DFT results

rhombohedral Ag2Ba3 (R-3, rhombohedral); r2SCAN+SOC; electronic DOS in a window of about ±0.4 eV centered on the Fermi energy 0.992 states/eV per atom
orthorhombic GeS (Pnma), Nb substituting for Ge, 1 in 16; EV93; net spin magnetization integrated over the cell 3.002 μB; largest local spin magnetic moment μ_spin 1.834 μB
rhodium(III) oxide(II), (0 1 0) slab, thickness t = 7.7 Å; r2SCAN+SOC (remark: doubtful: it includes the strain energy of another functional's geometry); γ_surf 2.0 J m-2
Zr2CuP (Amm2); r2SCAN+D3(BJ)-ATM; electronic DOS in a window of about ±0.4 eV centered on the Fermi energy 0.571 states/eV per atom
monoclinic F5SrZn (C2/c, monoclinic), K at the Sr position, substitution level 1/4; GGA-PBEsol; energy of substitution 6.6 eV
monoclinic Ag2Se8Sn3 (1 1 0) surface (C2/m, monoclinic), thickness t = 13.0 Å; HISS; electron affinity χ 4.5 eV
rhombohedral CsF3In (R-3, rhombohedral), Br at the F position, substitution level 1/18; DSH; calculated widest DOS gap near the Fermi level EF 5.474 eV; calculated gap between the highest occupied and lowest unoccupied levels 5.474 eV
La2RuZn4 (P4/nmm), (100) surface, 10.6 Å film; PET-OMat-S (machine-learned potential); γ_surf 0.9 J m-2
orthorhombic Co5Ga6Mn (Immm, orthorhombic); GGA-PBEsol; electronic DOS in a window of about ±0.4 eV centered on the Fermi energy 0.637 states/eV per atom; DOS spin polarization near EF -28.64 %; Voigt–Reuss–Hill shear modulus 63.99 GPa; isotropic Young's modulus in the Voigt–Reuss–Hill (VRH) scheme 169.3 GPa; largest local spin magnetic moment μ_spin 1.572 μB; ν (Hill average) 0.323
tetragonal Ir5Ru4 (1 1 0) surface (I4/mmm, tetragonal), thickness t = 11.4 Å; rMS-RPBEl (remark: doubtful: it includes the strain energy of another functional's geometry); γ_surf 3.5 J m-2
orthorhombic Au4S3Tl2 (Pmmn, orthorhombic), Cd at the Au position (site 2 of 2), substitution level 1/16; GGA-PBEsol; calculated widest DOS gap near the Fermi level EF 0.820 eV; calculated gap between the highest occupied and lowest unoccupied levels 0.000 eV [measured: undoped Au4S3Tl2 (phase not stated): band gap = 1.63 eV (direct)]
triclinic BrCl3H2LiRb (P1, triclinic); GGA-PBEsol; calculated band gap Eg 5.0 eV